Computed values

Calculations on an O atom (neighbours Zn at 1.94 Å (which has 4 O), Zn at 1.98 Å (4 O), Zn at 2.02 Å (5 O), In at 2.13 Å (5 O)) in In-Zn-O in the amorphous phase (In:Zn at. ratio 1:5) (defect-free, quenched sample 2, 1 eV broadening, energy scale calibrated to ZnO's measured peak) with r²SCAN with a full core hole (remark: such values missed their lab check; a learned potential made the glass) yield an onset of the O K-edge absorption (where the cross-section reaches 0.25 Mb) of 532.06 eV, a centroid of the O K-edge absorption (over 528 to 548 eV) of 538.72 eV, a peak energy of the O K-edge absorption (1st of 3 peaks) of 535.3 eV, a peak energy of the O K-edge absorption (2nd of 3 peaks) of 538.7 eV and a peak energy of the O K-edge absorption (3rd of 3 peaks) of 544.2 eV.

With HSE06 on r²SCAN+rVV10 geometries, we obtain for a vacuum-separated HfO$_{2}$ (011) slab containing 3 cation planes and constructed from the nonpolar orthorhombic structure (space group Pbcn) (indexed on a 4.9 × 5.7 × 5.2 Å cell, bare) (remark: not checked against measurements; it may have no barrier to the lower form; only metastable; the k-mesh can miss a band edge) an electron affinity (from the bulk band edge, face with the higher vacuum level) of 1.38 eV and an electron affinity (from the bulk band edge, face with the lower vacuum level) of 1.23 eV.

With ωB97M-V/SMD//B3LYP-D4, we obtain for Si–Ge oxidation by H$_{2}$SO$_{5}$(aq) in SiGe modeled as the SiH(GeH$_{3}$)$_{2}$-GeH$_{3}$ cluster (3 further explicit waters, etchant at 1 mol/L, its parts already together, one-step oxidation) (remark: this method missed its lab check) an electronic energy of the reactant complex relative to the separated reactants of -25.8 kJ/mol, an electronic energy of the transition state relative to the separated reactants (Si-O forms, Ge-O forms, Si-Ge breaks, O-O breaks and 2 H transfers) of 93.2 kJ/mol and an electronic energy of the product complex relative to the separated reactants of -458.8 kJ/mol.

With harmonic transition-state theory on rev-vdW-DF2, we obtain for the reaction RuCl4* → RuCl3* + Cl* on Ru(0001) precovered with 5.9 CH3 per nm² (1.02 nm² cell) (remark: this method missed its lab check on clean surfaces' barriers; the saddle has no imaginary mode on a rigid slab; the layer rearranges into a higher form than its reference, and a lower one may exist; may be too fast, as any rise to the separated fragments isn't counted) a log10 of the forward rate constant in s⁻¹ (200 °C) of 9.9, a log10 of the forward rate constant in s⁻¹ (300 °C) of 10.4, a log10 of the forward rate constant in s⁻¹ (400 °C) of 10.7 and a log10 of the reaction probability per collision from the gas (300 °C, if the layer doesn't block it) of 0.0.

Calculations on Si on Ga's site near the interface of amorphous Al2O3 on amorphous InGaZnO4 (0.3 Å into the amorphous InGaZnO4 from interface 2, at a site bonded to 5 O) with HISS (remark: one site in one model; shallow levels aren't counted) yield a stable charge with the Fermi level at the VBM of amorphous InGaZnO4 of 3 e and a stable charge with the Fermi level at the CBM of amorphous InGaZnO4 of 1 e.

With r2SCAN, we obtain for Ni incorporated on an interfacial Sc lattice site in a commensurate Al$_{3}$Sc(111)/Ti(0001) heterostructure (most stable site, one solute atom per 0.87 nm², matched at 1:4 surface cells, rotated by 0°, Ti strained by -1.6% and -1.6%) (remark: an idealized interface, with no sites tried inside the Ti) a shortest Ni-Al distance from the solute of 2.55 Å, a shortest Ni-Ti distance from the solute of 3.11 Å and a Voronoi volume of the Ni solute of 15.5 Å³.

Calculations on WCl6 adsorbed on Si-terminated tetragonal WSi2(112) precovered with 4.8 CH3 per nm² (1.24 nm² cell) with RPBE//rev-vdW-DF2 (remark: the same calculation in rev-vdW-DF2 missed its lab check on clean surfaces; includes a transfer of charge that depends on the cell, and is probably overstated; an adsorbed state may be short-lived; it binds differently on the clean surface) yield a change in adsorption energy from the clean surface (positive if weaker) of 1.41 eV.

With DD-PBE0 on HSE06 geometries, we obtain for Al on Ga's site next to Ti on Ga's site in beta-Ga2O3 [C2/m] (charge 0, spin 1/2, on the Ga site with 6 O at a mean 2.00 Å and the Ga site with 6 O at a mean 2.00 Å, about C1 symmetry, nucleus: Ga with 4 O at 1.83 to 1.87 Å, 3.44 Å from the atom with the most spin) a quadrupole coupling eQVzz/h of ⁶⁹Ga of 15.3 MHz and a net spin on the atom (in its Voronoi cell) of 0.001 electrons.

Calculations on a single Pt adatom on 1.5% biaxially tensile-strained Al(111) with transition-state theory on PBEsol (remark: not checked against measurements; the adatom is metastable, as it's lower once it enters or rearranges the surface; the prefactor is assumed, and may be tenfold off; only a scale, as the barrier is under 3 kT) yield a rate per path of exchange with a surface atom (25 °C) of 7.9e+11 s⁻¹, a rate per path of exchange with a surface atom (100 °C) of 1.5e+12 s⁻¹, a rate per path of exchange with a surface atom (250 °C) of 3.4e+12 s⁻¹ and a rate per path of exchange with a surface atom (400 °C) of 5.6e+12 s⁻¹.

Calculations on surface-bound CH$_{3}$ on aluminum-terminated NiAl(100) with RPBE//rev-vdW-DF2 (remark: the same calculation in rev-vdW-DF2 missed its lab check on binding energies) yield a harmonic free energy of adsorption at 10 Pa (200 °C) of -1.15 eV, a harmonic free energy of adsorption at 10 Pa (300 °C) of -0.93 eV and a harmonic free energy of adsorption at 10 Pa (400 °C) of -0.71 eV.

Calculations on CoFe [Pm-3m] (in tension along [100], other stresses relaxed) with PBEsol (remark: not checked against measurements; the functionals may not fail in the same way) yield an engineering tensile strain at the peak stress of 11.2 %.

Calculations on polar orthorhombic (Pca21) Hf$_{0.5}$Zr$_{0.5}$O$_{2}$ with Be on 3.12% of the cation sites and compensating vacancies on 1.56% of the O sites (clamped to the polar phase's (001) plane at -2% biaxial strain, in its own lowest orientation, one quasi-random Zr16Hf15BeO63 cell) with r²SCAN+rVV10 (remark: not checked against measurements) yield a shortest edge of the pseudocubic cell of 4.937 Å, a middle edge of the pseudocubic cell of 5.139 Å and a longest edge of the pseudocubic cell of 5.269 Å.

Calculations on a shorted capacitor of polar (Pca21) Hf0.5Zr0.5O2 (001) between O-ended RuO2(100) electrodes (8 cation planes thick, ordered alloy, rutile RuO2 strained to fit the film, abrupt single-domain model, polarization counted from cubic fluorite, with 1/2 H added for each outermost cation at its top interface, polarized away from the top interface, at the interface that the polarization points away from) with r²SCAN+rVV10 (remark: not checked against measurements; the film reconstructed here) yield an areal density of O-H bonds of 3.8 per nm², a shortest length of O-H bonds of 0.99 Å and a mean length of O-H bonds of 0.99 Å.

With HSE06 ΔSCF on r²SCAN geometries, we obtain for Nb on Zr's site next to interstitial H in monoclinic ZrO2 [P21/c] (charge 0, atom: Nb with 1 H at 1.71 Å and 7 O at 1.96 to 2.31 Å, part of the defect) (remark: such values missed their lab check, which had only other elements) a core-level Nb 3d binding-energy shift (relative to Nb on Zr's site at charge +1) of -1.34 eV.

With HSE06 ΔSCF on r²SCAN geometries, we obtain for an O atom (of a hydroxyl; neighbours Ga at 1.85 Å (which has 4 O), In at 2.20 Å (6 O); H at 1.003 Å; 1.0 Å from the defect) at interstitial H (charge +1; as a hydroxyl; nearest metals Ga at 2.4 Å, Ga at 2.5 Å, In at 2.6 Å, Ga at 2.9 Å and In at 3.3 Å) in In-Ga-O in the amorphous phase (In:Ga at. ratio 1:2) (remark: a learned potential made the glass; includes a lasting rearrangement of the glass; without the cell's charged background, about 0.2 eV higher per unit of positive charge) a core-level O 1s binding-energy shift (relative to its element's mean in the defect-free film) of 0.66 eV.

With LC-ωPBE + transition-state theory with a kT/h prefactor, we obtain for vacant O site near the junction of SiO$_{2}$ with the (110) surface of Si (2.6 Å into the amorphous SiO2 from interface 1, total charge 0, reaction: Si-Si + a free H atom → Si• + H-Si, or a bridge of H) (remark: one path at one site in one model; not checked against measurements) a log10 of the zero-point-corrected forward rate per second (at 125 °C) of -12.5, a log10 of the zero-point-corrected forward rate per second (at 400 °C) of -1.9, a log10 of the zero-point-corrected reverse rate per second (at 125 °C) of -26.1 and a log10 of the zero-point-corrected reverse rate per second (at 400 °C) of -9.9.

With RPBE on r²SCAN+rVV10 geometries, we obtain for a wurtzite-type Al$_{0.86}$Sc$_{0.14}$N(0001) layer contacted on both sides by grounded MoSi$_{2}$(110) electrodes (8 cation planes thick, ordered alloy with zigzag chains of the rarer cation, tetragonal MoSi2 strained to fit the film, abrupt single-domain model) (remark: the same calculation in r2SCAN+rVV10 missed its lab check; the electrode is strained by up to 7.5%; an electrode reconstructed; includes any change in the interface's bonding) a change in the electron barrier on polarization switching (pointing away from the electrode minus toward it) of -0.25 eV.

With HSE06, we obtain for Hf on La's site next to a vacancy of O in hexagonal La2O3 [P-3m1] (charge -3, spin 1, on the O site with 4 La at a mean 2.39 Å, about Cs symmetry, nucleus: La with 7 O at 2.39 to 2.82 Å, 6.58 Å from the atom with the most spin) (remark: hardly checked against measurements for such a metal; the ground state is unsure; the orbital term is left out, and may be large; the isotropic part lacks core polarization) a principal ¹³⁹La hyperfine value (smallest in size) of 6.05 MHz, a principal ¹³⁹La hyperfine value (middle in size) of 6.71 MHz and a principal ¹³⁹La hyperfine value (largest in size) of 7.00 MHz.

With optB88-vdW//rev-vdW-DF2, we obtain for a single H atom bound to the Rh(211) slab already carrying 1.7 C2H5C5H4 fragments per nm² (1.78 nm² cell) (remark: the same calculation in rev-vdW-DF2 missed its lab check on clean surfaces) a formation energy (against H2(g)) of -0.45 eV.

With ωB97M-V/SMD//B3LYP-D4, we obtain for the aqueous cleavage of the Sc-N bond of ScCl2(H2O)-NHSc(OH)2(H2O) (a cluster model of ScN) by H2O2 (keeping its O-O bond) (3 further explicit waters, etchant at 1 mol/L, a path on which the metal first binds the new group) (remark: this method missed its lab check; includes the metal's uptake of water; the metal may hold too few waters; forms with a further bridge, which can be much lower, were left out) a Gibbs energy of the reactant complex relative to the separated reactants (25 °C) of -86.0 kJ/mol, a Gibbs energy of the first transition state relative to the separated reactants (Sc-O forms, 25 °C) of -71.9 kJ/mol, a Gibbs energy of the first intermediate relative to the separated reactants (with the bond whole and a new group other than water on the metal, 25 °C) of -104.0 kJ/mol, a Gibbs energy of the second intermediate relative to the separated reactants (with the bond whole and a new group other than water on the metal, 25 °C) of -112.3 kJ/mol and a Gibbs energy of the product complex relative to the separated reactants (25 °C) of -175.8 kJ/mol.

With transition-state theory on RPBE with r²SCAN+rVV10's prefactor, we obtain for a single Cu adatom at a type-A step edge (square microfacet) of Os(0001) (remark: the same calculation in r2SCAN+rVV10 missed its lab check on barriers; only a scale, as the barrier is under 3 kT) a rate per path of hopping on the terrace (250 °C) of 1.3e+11 s⁻¹ and a rate per path of hopping on the terrace (400 °C) of 2.5e+11 s⁻¹.

With r²SCAN+rVV10, we obtain for Pca21 Hf$_{0.5}$Zr$_{0.5}$O$_{2}$ with N replacing 3.12% of the anions and F replacing 3.12% of the anions (stress-free, one quasi-random Hf16Zr16O60N2F2 cell, uniform polarization reversal with oxygen crossing the cation planes, through Pbcm) (remark: not checked against measurements) a switching barrier of 150.3 meV per formula unit, an energy of the reversed state relative to the start, with the dopants left in place of 11.2 meV per formula unit and a spontaneous polarization (half the charge switched along c) of 66.4 μC/cm².

With r²SCAN+rVV10, we obtain for the etch step (*Ge)SiH3 + HF(g) → *GeH + SiH3F(g) (HF breaking the last Si-Ge back bond) on (111) surface of germanium with every outermost atom terminated by a single hydrogen atom (1.25 nm² cell) (remark: its k-points omit Γ, so the gap may be too wide) a theoretical gap of the thin slab with its surface states (before the step) of 1.49 eV, a theoretical gap of the thin slab with its surface states (at the transition state) of 1.50 eV and a theoretical gap of the thin slab with its surface states (after the step, with any gaseous product gone) of 1.49 eV.

Calculations on O on As's site next to Si on Ga's site in zinc-blende GaAs [F-43m] (charge +1, spin 1/2, about C1 symmetry, nucleus: Si with 1 O at 1.62 Å and 3 As at 2.38 to 2.48 Å, part of the defect, 3.96 Å from the atom with the most spin) with DD-PBE0 on HSE06 geometries (remark: this charge is never the stable one; rough, as it's sensitive to the k-mesh; the isotropic part lacks core polarization) yield an isotropic ²⁹Si hyperfine coupling a of -0.47 MHz and an axial ²⁹Si hyperfine coupling b (A∥ = a + 2b) of -1.87 MHz.